At the r2SCAN+rVV10 level, tetragonal ZrO₂ (001) covered by hexagonal MgTe (112̄0) shows a work of separation of 0.796 J/m², a shortest distance across of 1.95 Å and an interface dipole of 0.298 eV.
According to r2SCAN, orthorhombic Ta₃SiN (space group Cmcm) has a volume of 13.9 Å³/atom.